First-principles data

monoclinic KLiTe2 [C2] by r²SCAN+rVV10 => volumetric mass density 3.99 g/cm³, energy relative to competing phases 94 meV per atom, cohesive energy E_c 2.77 eV/atom
rhombohedral InGaAsP [R3m] by r²SCAN+rVV10 => volumetric mass density 5.02 g/cm³, energy relative to competing phases 88 meV per atom, cohesive energy E_c 3.42 eV/atom
Sr3Al2O6 [R32] by r2SCAN meta-GGA => volumetric mass density 4.07 g/cm³, energy relative to competing phases 17 meV per atom, cohesive energy E_c 5.88 eV/atom
tetragonal Eu2IrH4 [I4/mmm] by r2SCAN meta-GGA => volumetric mass density 8.17 g/cm³, energy relative to competing phases -7 meV per atom, cohesive energy E_c 3.66 eV/atom, D(E_F) 0.29 per eV per atom
orthorhombic La2Ni3 [Cmce] by r2SCAN meta-GGA => volumetric mass density 7.95 g/cm³, energy relative to competing phases 3 meV per atom, cohesive energy E_c 4.63 eV/atom, D(E_F) 0.84 per eV per atom
monoclinic Sc4V23GaGe24 [C2] by r2SCAN meta-GGA => volumetric mass density 6.69 g/cm³, energy relative to competing phases 18 meV per atom, cohesive energy E_c 4.66 eV/atom, D(E_F) 0.31 per eV per atom
Cs3As2Br9 [P-3m1] by r²SCAN+rVV10 => volumetric mass density 4.46 g/cm³, energy relative to competing phases -55 meV per atom, cohesive energy E_c 2.80 eV/atom
Sc3MgCu4 [R-3m] by r2SCAN meta-GGA => volumetric mass density 5.19 g/cm³, energy relative to competing phases 8 meV per atom, cohesive energy E_c 3.90 eV/atom, D(E_F) 0.53 per eV per atom
cubic ZnGeF6 (zinc hexafluorogermanate) [Fm-3m] by r2SCAN meta-GGA => volumetric mass density 3.80 g/cm³, energy relative to competing phases 28 meV per atom, cohesive energy E_c 3.95 eV/atom
tetragonal LuAg2 [I4/mmm] by r2SCAN meta-GGA => volumetric mass density 10.78 g/cm³, energy relative to competing phases -53 meV per atom, cohesive energy E_c 3.67 eV/atom, D(E_F) 0.32 per eV per atom
HfPtZn2 [Fm-3m] by r2SCAN meta-GGA => volumetric mass density 13.69 g/cm³, cohesive energy E_c 4.28 eV/atom, D(E_F) 0.308 per eV per atom
tetragonal Mg2HgZn2Se5 [I-4m2] by r²SCAN+rVV10 => volumetric mass density 5.13 g/cm³, energy relative to competing phases 29 meV per atom, cohesive energy E_c 3.07 eV/atom
orthorhombic TlAsO2 [Pbcm] by r²SCAN+rVV10 => volumetric mass density 7.20 g/cm³, energy relative to competing phases 21 meV per atom, cohesive energy E_c 3.93 eV/atom
triclinic SbTeSe4 [P-1] by r²SCAN+rVV10 => volumetric mass density 5.68 g/cm³, energy relative to competing phases 88 meV per atom, cohesive energy E_c 2.72 eV/atom
ZnZr6N4 [Cmcm] by r2SCAN meta-GGA => volumetric mass density 7.07 g/cm³, energy relative to competing phases 18 meV per atom, cohesive energy E_c 6.49 eV/atom, D(E_F) 0.34 per eV per atom
Al4Ti12N7 [P63mc], no spin by r2SCAN meta-GGA => volumetric mass density 4.56 g/cm³, cohesive energy E_c 5.93 eV/atom, D(E_F) 0.397 per eV per atom
monoclinic Ag8Bi7IrF32 [C2/m], spin-unpolarized by r²SCAN0 => volumetric mass density 7.21 g/cm³
ferroelectric lithium tantalate by r²SCAN+rVV10 => volumetric mass density 7.53 g/cm³, energy relative to competing phases -38 meV per atom, cohesive energy E_c 6.68 eV/atom [experiment: density = 7.45 g/cm³ (3m, single crystal)]
monoclinic YCu2Te3 [C2/m] by r²SCAN+rVV10 => volumetric mass density 6.43 g/cm³, energy relative to competing phases 61 meV per atom, cohesive energy E_c 4.04 eV/atom
monoclinic Lu2Hf2O7 (lutetium hafnate) [C2/m] by r2SCAN meta-GGA => volumetric mass density 7.92 g/cm³, energy relative to competing phases 129 meV per atom, cohesive energy E_c 7.47 eV/atom [experiment: Lu2Hf2O7 (defect-fluorite, Fm-3m): density = 9.95 g/cm³]
Chevrel Mo3Se4 by r²SCAN+rVV10 => volumetric mass density 6.70 g/cm³, cohesive energy E_c 4.71 eV/atom, D(E_F) 0.647 per eV per atom [experiment: density = 6.81 g/cm³ (rhombohedral Chevrel phase)]
Na3Mn2SbO6 [C2/m] by r2SCAN meta-GGA => volumetric mass density 4.72 g/cm³, energy relative to competing phases 46 meV per atom, cohesive energy E_c 4.32 eV/atom
triclinic Lu16Bi15NbO48 [P1] by r2SCAN meta-GGA => volumetric mass density 9.32 g/cm³, energy relative to competing phases 93 meV per atom, cohesive energy E_c 5.63 eV/atom
tetragonal Sr4As2O [I4/mmm] by r²SCAN+rVV10 => volumetric mass density 4.52 g/cm³, energy relative to competing phases -43 meV per atom, cohesive energy E_c 4.27 eV/atom